{"compound": "clean Si-Co-Si trilayer-terminated CoSi2(111)", "system": "surface Co atom (bonded to 7 Si; 0.7 Å below the surface's top heavy atom; one of 9 alike)", "method": "r2SCAN+rVV10", "shortest Co-Si bond distance [Å]": 2.26, "maximum Co–Si bond length [Å]": 2.31}